Compound & Symmetry & Functional & Shear modulus [GPa] & Tensile modulus [GPa] \\
\hline
orthorhombic GaNi$_{12}$B$_{5}$ & Immm & DFT (r2SCAN) & 99 & 260 \\
monoclinic TaTi$_{4}$ZrBa$_{6}$N$_{12}$ & P2$_{1}$/m & DFT (r2SCAN) & 46 & 121 \\
BaThCuZnSi2 & P3m1 & DFT-PBEsol & 43 & 108 \\
hexagonal ZnSc$_{5}$Sb$_{3}$ & P6$_{3}$/mcm & r2SCAN+rVV10 & 49 & 122 \\
monoclinic Ti$_{15}$AlO$_{32}$ & Cm & r2SCAN+U & 63 & 170 \\
Ba3Ge4 & Cmcm & DFT (r2SCAN) & 19 & 47 \\
tetragonal PbAl$_{3}$Au$_{2}$ & P4/nmm & DFT (r2SCAN) & 25 & 69 \\
NiPt4Cu & P3m1 & DFT (r2SCAN) & 79 & 214 \\
rhombohedral Y$_{2}$Cu$_{2}$O$_{3}$HSeS & R-3m & r2SCAN+D4 & 36 & 95 \\
monoclinic AlBeTi$_{35}$Hf$_{11}$ & Pm & DFT (r2SCAN) & 45 & 119 \\
orthorhombic rubidium pertechnetate & Pbcn & r2SCAN+rVV10 & 7 & 19 \\
orthorhombic In$_{7}$AsP$_{6}$ & Cmc2$_{1}$ & r2SCAN+rVV10 & 33 & 84 \\